Simulation summary

Compound, Space group, System, Functional, Result
Co4Rh, I4/m, at 4 GPa, PBEsol+DMFT, largest lasting moment of a d shell in the paramagnet 0.649 μB; largest instantaneous moment of a d shell 1.607 μB; mass enhancement of the quasiparticles 1.991
trigonal PtCoNi, "P3m1, #156", -, PBEsol+DMFT, largest lasting moment of a d shell in the paramagnet 1.475 μB; largest instantaneous moment of a d shell 1.855 μB; mass enhancement of the quasiparticles 3.033
Ti2CoPd2Si4, P-3m1, +0.8% uniaxial strain along [11-20], PBEsol+DMFT, largest lasting moment of a d shell in the paramagnet 0.197 μB; largest instantaneous moment of a d shell 1.628 μB; mass enhancement of the quasiparticles 1.153
rhombohedral FeZnPb2O6, "R3, #146", "uniaxial ε_[0001] = +3%, ε⊥ = 0", PBEsol+DMFT, largest lasting moment of a d shell in the paramagnet 4.632 μB; largest instantaneous moment of a d shell 4.673 μB
monoclinic Mn3FePt4, "P2/m, #10", at the lattice parameters of Mn3FeNi4, PBEsol+DMFT, largest lasting moment of a d shell in the paramagnet 3.161 μB; largest instantaneous moment of a d shell 3.397 μB
tetragonal FeAlSn, "I4mm, #107", at the lattice parameters of FeAlGe, PBEsol+DMFT, largest lasting moment of a d shell in the paramagnet 0.610 μB; largest instantaneous moment of a d shell 1.664 μB; mass enhancement of the quasiparticles 2.298
CaNi2AlGa, I-4m2, -, PBEsol+DMFT, largest lasting moment of a d shell in the paramagnet 0.043 μB; largest instantaneous moment of a d shell 0.954 μB; mass enhancement of the quasiparticles 1.167
tetragonal SrCoCuGe2, "I-4m2, #119", -, PBEsol+DMFT, largest lasting moment of a d shell in the paramagnet 0.622 μB; largest instantaneous moment of a d shell 1.502 μB; mass enhancement of the quasiparticles 1.763
orthorhombic Cu5Ni3, "Cmmm, #65", -, PBEsol+DMFT, largest lasting moment of a d shell in the paramagnet 0.260 μB; largest instantaneous moment of a d shell 0.993 μB; mass enhancement of the quasiparticles 1.737
trigonal MnCo3Ga2, "P-3m1, #164", -, PBEsol+DMFT, largest lasting moment of a d shell in the paramagnet 3.368 μB; largest instantaneous moment of a d shell 3.563 μB
tetragonal Ca2NbO4, "I4/mmm, #139", -, PBEsol+DMFT, largest lasting moment of a d shell in the paramagnet 0.332 μB; largest instantaneous moment of a d shell 1.489 μB; mass enhancement of the quasiparticles 1.336
Co3Ni, P63/mmc, "-2.4% uniaxial strain along [1-100], other dimensions held", PBEsol+DMFT, largest lasting moment of a d shell in the paramagnet 0.817 μB; largest instantaneous moment of a d shell 1.609 μB; mass enhancement of the quasiparticles 2.244